Computed values

GaAl6BN8 (P-4m2), -1% equibiaxial strain in (001) / r²SCAN (remark: without LO-TO splitting) / top optical phonon: 850 cm⁻¹
Hg2STe (R3m) / GGA-PBEsol (remark: without LO-TO splitting) / top optical phonon: 239 cm⁻¹
RhNiAl2 (Cmmm) / HSE06 (remark: doubtful: it relaxed to a cell whose proportions differ from the given one's by over 8%; without LO-TO splitting) / top optical phonon: 380 cm⁻¹
Li4RaSb2 (R-3m) / HSE06 (remark: without LO-TO splitting) / top optical phonon: 361 cm⁻¹
Rh5Mg (Cmmm) / r²SCAN (remark: without LO-TO splitting) / top optical phonon: 310 cm⁻¹
Ta2FeCoPt4 (Cmmm) / PET-OMat-S (machine-learned potential) (remark: without LO-TO splitting) / top optical phonon: 217 cm⁻¹
LaNiBi2 (P4/nmm), cell parameters taken from LaPdBi2 / SevenNet-l3i5 (machine-learned potential) (remark: without LO-TO splitting) / top optical phonon: 115 cm⁻¹
aluminum phosphide (AlP) (P4_2/mnm) / GGA-PBEsol (remark: without LO-TO splitting) / top optical phonon: 460 cm⁻¹
Y3InN (Pm-3m), cell parameters taken from Sc3InN / HSE06 (remark: without LO-TO splitting) / top optical phonon: 596 cm⁻¹
orthorhombic nickel germanide (Pnma) / r²SCAN (remark: without LO-TO splitting) / top optical phonon: 279 cm⁻¹
H4FeO2Br2 (C2/m) / SevenNet-0 (machine-learned potential) (remark: doubtful: it relaxed to a cell whose proportions differ from the given one's by over 8%; without LO-TO splitting) / top optical phonon: 3506 cm⁻¹
WTlOBr4 (C2/m), +1.6% biaxial strain parallel to (100), zero out-of-plane strain / r2SCAN+rVV10 (remark: without LO-TO splitting) / top optical phonon: 383 cm⁻¹
Ca4AuCu (I422), -2% equibiaxial strain in (001) / r²SCAN (remark: without LO-TO splitting) / top optical phonon: 206 cm⁻¹
NbIrAgAl (F-43m) / GGA-PBEsol (remark: without LO-TO splitting) / top optical phonon: 256 cm⁻¹
As2OSeS (P1), -1.6% equibiaxial strain in (010) / HSE06+D3(BJ) (remark: without LO-TO splitting) / top optical phonon: 758 cm⁻¹
SrScAgSe3 (Cmcm) / GGA-PBEsol (remark: without LO-TO splitting) / top optical phonon: 232 cm⁻¹
Sr2Ag2SeTeF2 (P4mm) / AM05 (remark: without LO-TO splitting) / top optical phonon: 279 cm⁻¹
PtRh (Pmmn) / PET-OMAD-S (machine-learned potential) (remark: without LO-TO splitting) / top optical phonon: 219 cm⁻¹
CdPbO3 (R-3) / r²SCAN (remark: without LO-TO splitting) / top optical phonon: 547 cm⁻¹
BaLaNi2Bi2 (P-3m1) / HSE06 (remark: without LO-TO splitting) / top optical phonon: 173 cm⁻¹
YScAu2Ge2 (P3m1), -0.8% equibiaxial strain in (0001) / r²SCAN (remark: without LO-TO splitting) / top optical phonon: 234 cm⁻¹
MgCu2GeSe4 (I-42m), +3% strain along [001], no Poisson relaxation / r²SCAN (remark: without LO-TO splitting) / top optical phonon: 285 cm⁻¹
Cd4SSe2Te (R3m) / Stillinger-Weber (force field) (remark: without LO-TO splitting) / top optical phonon: 351 cm⁻¹
Sc3Pt2Ga (P4/mmm) / MACE-MPA-0 (machine-learned potential) (remark: without LO-TO splitting) / top optical phonon: 220 cm⁻¹
LaRu2SiAs (I4mm), +0.5% equibiaxial strain in (001) / GGA-PBEsol (remark: without LO-TO splitting) / top optical phonon: 373 cm⁻¹
L11 PtPd / r²SCAN (remark: without LO-TO splitting) / top optical phonon: 212 cm⁻¹
Y5In (P4/mmm) / GGA-PBEsol (remark: without LO-TO splitting) / top optical phonon: 149 cm⁻¹
VPd2Au (P4/mmm), +1.5% uniaxial strain along [100], other dimensions held / GGA-PBEsol (remark: without LO-TO splitting) / top optical phonon: 270 cm⁻¹
Al3PAsSb (P3m1) / LDA (remark: without LO-TO splitting) / top optical phonon: 431 cm⁻¹
TlCu3O2 (P2), at p = 20 GPa / GGA-PBEsol (remark: without LO-TO splitting) / top optical phonon: 696 cm⁻¹
Sn2AlNbO6 (Pmm2) / GGA-PBEsol (remark: doubtful: it relaxed to a cell whose proportions differ from the given one's by over 8%; without LO-TO splitting) / top optical phonon: 728 cm⁻¹
Ba2Ni3Ga (Pmm2) / HISS (remark: without LO-TO splitting) / top optical phonon: 229 cm⁻¹